SiO2 in P3121, α-quartz structure, in tension along [2-1-10], other stresses relaxed
functional: RPBE
remark: the same calculation in r2SCAN missed its lab check; in r2SCAN an instability sets in before the peak; the crystal gives way abruptly
ideal tensile strength (first peak of the true stress): 40.1 GPa

AlN (aluminum nitride) in P63mc, ordered alloy with gallium at a site fraction x = 1/8 on the aluminum sublattice, wurtzite phase, neutral Al7GaN8 cell with P3m1 symmetry, under uniaxial tensile stress in the [0001] direction
functional: PBEsol
remark: not checked against measurements; earlier instabilities weren't tested
ideal tensile strength (first peak of the true stress): 39.8 GPa
engineering tensile strain at the peak stress: 15 %
change in the ideal tensile strength from the pure host's: -3.1 %

InP (indium phosphide) in F-43m, ordered alloy with carbon at a site fraction x = 1/8 on the phosphorus sublattice, neutral In8P7C supercell, space group F-43m, uniaxial tension along [111], all other stress components relaxed
functional: r2SCAN
remark: not checked against measurements; earlier instabilities weren't tested
ideal tensile strength (first peak of the true stress): 12.2 GPa
engineering tensile strain at the peak stress: 15 %
change in the ideal tensile strength from the pure host's: -3.4 %

GaN (gallium nitride) in P63mc, B4 structure, tensile axis ∥ [2-1-13], uniaxial stress state
functional: HSE06 on r2SCAN geometries
remark: the same calculation in r2SCAN missed its lab check
ideal tensile strength (estimated at r2SCAN's peak strain): 38.7 GPa

Si (silicon) in Fd-3m, under uniaxial tension along [110], all other stress components relaxed
functional: PBEsol
remark: the same calculation in r2SCAN missed its lab check
ideal tensile strength (first peak of the true stress): 16.5 GPa

Cu (copper) in Fm-3m, tensile axis [100], superimposed isotropic tension held at 2 GPa, remaining stresses relaxed, with the hydrostatically expanded crystal as the stress and strain reference
functional: PBEsol
remark: not checked against measurements; in r2SCAN an instability sets in before the peak
ideal tensile strength (first peak of the true stress): 27.3 GPa
engineering tensile strain at the peak stress: 37.5 %

WSi2 in I4/mmm, C11b structure, in tension along [101], other stresses relaxed
functional: RPBE
remark: the same calculation in r2SCAN missed its lab check; in r2SCAN an instability sets in before the peak
ideal tensile strength (first peak of the true stress): 34.2 GPa

GaAs (gallium arsenide) in F-43m, pulled along [100] under a steady isostatic pressure of 4 GPa, otherwise free to deform, stress and strain zeroed after pressurization
functional: RPBE
remark: not checked against measurements
ideal tensile strength (first peak of the true stress): 18.5 GPa
engineering tensile strain at the peak stress: 28.8 %

Al in Fm-3m, under a constant hydrostatic tension of 2 GPa, in tension along [100], other stresses relaxed, stress and strain counted from the hydrostatic state
functional: PBEsol
remark: not checked against measurements; in r2SCAN an instability sets in before the peak
ideal tensile strength (first peak of the true stress): 11.4 GPa
engineering tensile strain at the peak stress: 35 %